Computed values

The (001) face of NH₄C₄H₄(CH₂O₂N) (P1̄) was studied in r2SCAN+rVV10, where its surface energy per unit area equals 0.1 J/m². Within r²SCAN, the (010) surface of Na14Cd3Sb4O20 (P1) is found to have a surface energy per unit area of 0.7 J/m². CuSc₂Hf₂N₅ (0001) (R3̄m) was studied in r²SCAN (remark: may be polar), where its surface energy per unit area equals 2.4 J/m². Within r²SCAN, Ti₂W (112̄0) (P3̄m1) is found to have a surface energy per unit area of 2.3 J/m². Within r2SCAN+rVV10, KBaCuTeO₆ (121) (Imm2) is found to have a surface energy per unit area of 0.7 J/m². Within r2SCAN+rVV10, the (10-2) surface of Ga5SbAs4 (P21) is found to have a surface energy per unit area of 0.7 J/m². Ti₅Ru₁₀Sn₂Si₃ (421̄) (C2/m) was studied in r2SCAN+rVV10, where its surface energy per unit area equals 2.7 J/m². Within r²SCAN, Al₂Se₃ (101̄0) (P6₁) is found to have a surface energy per unit area of 0.4 J/m². The (0001) surface of TaNb2Re3 (P-3m1) was studied in r²SCAN, where its surface energy per unit area equals 3.5 J/m². Within r²SCAN, YNiGa₃Ge (101) (I4mm) (non-spin-polarized) is found to have a surface energy per unit area of 1.0 J/m². MnZr(BO₃)₂ (21̄1̄6) (R3̄) was studied in r2SCAN+U, where its surface energy per unit area equals 1.0 J/m². Within r²SCAN, Ba₄Cu₅Ag (001) (Amm2) is found to have a surface energy per unit area of 0.2 J/m². Within r²SCAN, AlZrF₇ (010) (P2₁/c) is found to have a surface energy per unit area of 0.8 J/m². SiB₄CP₄ (001) (Cm) was studied in r2SCAN+rVV10 (remark: may be polar), where its surface energy per unit area equals 2.6 J/m². Within r²SCAN, LaOs₂Ge₂ (001) (I4/mmm) is found to have a surface energy per unit area of 1.2 J/m². Within r²SCAN, tetragonal Ta (310) (P4₂/mnm) is found to have a surface energy per unit area of 2.8 J/m². Experimentally, Ta (Im-3m) has a mean surface energy of 2.5 J/m² (solid-vapor, at the melting point). Within r²SCAN, monoclinic Sr₂CaWO₆ (100) is found to have a surface energy per unit area of 1.2 J/m². Gd₂RuO₆ (0001) (P3̄) was studied in r²SCAN, where its surface energy per unit area equals 0.9 J/m². Within r2SCAN+rVV10, Ba₃AlBi₃ (100) (Cmce) is found to have a surface energy per unit area of 0.4 J/m². Within r2SCAN+rVV10, the (101) surface of Ra2P2S6 (P21/c) is found to have a surface energy per unit area of 0.4 J/m². In₂Ti₄N₃ (0001) (P3̄m1) was studied in r²SCAN, where its surface energy per unit area equals 0.5 J/m². CsSc₃S₄ (0001) (R3̄m) was studied in r2SCAN+rVV10, where its surface energy per unit area equals 0.5 J/m². Within r²SCAN, Rh₂AlGe (102) (P4/mmm) is found to have a surface energy per unit area of 1.0 J/m². Cs₄AsO₃ (011̄5) (R3̄m) was studied in r2SCAN+rVV10, where its surface energy per unit area equals 0.2 J/m².